Calculated properties

With GGA-PBE, we obtain for Y$_{3}$Sc$_{4}$N$_{7}$ in C2/m (-2.4% isotropic strain within the (001) plane) a lattice constant a of 10.75 Å, a lattice constant b of 3.234 Å, a lattice constant c of 10.10 Å, a density of 5.179 g/cm³, a mean distance to the nearest neighbour of 2.264 Å and a shortest distance from Y to its first shell of neighbours of 2.334 Å.
Calculations on Ag2Ni2O3 in P212121 with PBE+U yield a lattice constant a of 6.217 Å, a lattice constant b of 6.593 Å and a lattice constant c of 9.585 Å.
With GGA-PBE, we obtain for FeNi$_{5}$O$_{6}$ in C2/m (-1% isotropic strain within the (001) plane) (remark: not the ground state) a lattice constant a of 15.42 Å, a lattice constant b of 2.967 Å, a lattice constant c of 5.241 Å, a density of 6.498 g/cm³, a mean distance to the nearest neighbour of 2.090 Å and a shortest distance from Fe to its first shell of neighbours of 2.071 Å.
With GGA-PBE, we obtain for Co3RuSi8 in Cmmm (at 4 GPa) a lattice constant a of 7.593 Å, a lattice constant b of 10.99 Å, a lattice constant c of 3.772 Å, a density of 5.303 g/cm³, a mean distance to the nearest neighbour of 2.308 Å and a mean distance from the Ru site to its 8 nearest neighbours of 2.420 Å.
Calculations on In$_{3}$GaP$_{2}$As$_{2}$ in Cm (uniaxial strain ∥ [010]: +0.5%) with r²SCAN yield a lattice constant a of 13.80 Å, a lattice constant b of 4.186 Å, a lattice constant c of 7.219 Å, a density of 5.063 g/cm³, a mean distance to the nearest neighbour of 2.487 Å and a shortest distance from In to its first shell of neighbours of 2.550 Å.
Calculations on Ge$_{3}$SiO$_{8}$ in C2 (+1% isotropic strain within the (001) plane) with r²SCAN yield a lattice constant a of 7.116 Å, a lattice constant b of 7.109 Å, a lattice constant c of 7.005 Å, a density of 3.505 g/cm³, a mean distance to the nearest neighbour of 1.694 Å and a shortest distance from Si to its first shell of neighbours of 1.622 Å.
Calculations on a sheet of SnSe2 with GGA-PBE yield a lattice constant a of 3.862 Å, a mean distance to the nearest neighbour of 2.741 Å and a height between the outermost atoms of 3.189 Å.
Calculations on VRe2As6 in P2/m with GGA-PBE yield a lattice constant a of 5.633 Å, a lattice constant b of 2.984 Å, a lattice constant c of 19.27 Å and a β of the conventional cell of 90.30 °.